First-principles data

HfNbCN (R3m), (11-20) surface, 6.4 Å film by GGA-PBEsol (remark: doubtful: it includes the strain energy of another functional's geometry) => specific surface energy 3.30 J/m^2
InAlO3 (R3c), (11-20) surface, 10.3 Å film by PBE+D3 (remark: doubtful: it includes the strain energy of another functional's geometry) => specific surface energy 1.48 J/m^2
ScAlN2 (Pmmn), (010) surface, 10.9 Å film by GGA-PBEsol => specific surface energy 1.17 J/m^2
ordered NiGe0.5Si0.5 (P2_1/m), (010) facet, thickness t = 6.9 Å by SevenNet-0 (machine-learned potential) => specific surface energy 1.29 J/m^2
alumotantite (TaAlO4), (010) facet, thickness t = 11.3 Å by AM05 (remark: doubtful: it includes the strain energy of another functional's geometry) => specific surface energy 1.39 J/m^2
C14 VBe2 (P6_3/mmc), (10-10) facet, thickness t = 7.5 Å by GGA-PBEsol => specific surface energy 3.01 J/m^2
alpha-quartz GeO2, (0001) facet, thickness t = 19.0 Å by GGA-PBEsol => specific surface energy 0.60 J/m^2
Al2CoIr (P4/mmm), (110) facet, thickness t = 6.2 Å by MACE-MPA-0 (machine-learned potential) => specific surface energy 2.03 J/m^2
ordered SnS0.5Se0.5 (Pmn2_1), (100) facet, thickness t = 4.1 Å by DFT-LDA => specific surface energy 0.40 J/m^2
B19 IrMo, (110) facet, thickness t = 8.2 Å by PET-OMat-S (machine-learned potential) => specific surface energy 2.90 J/m^2
cubic PdSe2, (001) facet, thickness t = 6.3 Å by PET-MAD-S 1.6 (machine-learned potential) => specific surface energy 0.23 J/m^2
Mo3CrN4 (P-6m2), (11-20) surface, 4.2 Å film by GGA-PBEsol (remark: doubtful) => specific surface energy 2.63 J/m^2
orthorhombic RuZrP, (001) facet, thickness t = 7.3 Å by r²SCAN+rVV10 => specific surface energy 2.73 J/m^2
SrCl2 (Pnnm), (010) facet, thickness t = 13.3 Å by GGA-PBE (remark: doubtful: it includes the strain energy of another functional's geometry) => specific surface energy 0.24 J/m^2
MoGeSi (I4mm), (110) facet, thickness t = 4.6 Å by revPBE (remark: doubtful: it includes the strain energy of another functional's geometry) => specific surface energy 1.72 J/m^2
CuPt-ordered GaAs0.5Sb0.5, (11-20) facet, thickness t = 4.2 Å by PET-OMat-S (machine-learned potential) => specific surface energy 0.37 J/m^2